Formula & Space group & Method & Bulk modulus [GPa] \\
\hline
tetragonal scandium tantalate & I4_1md, no. 109 & PET-OMAD-S (machine-learned potential) & 200 \\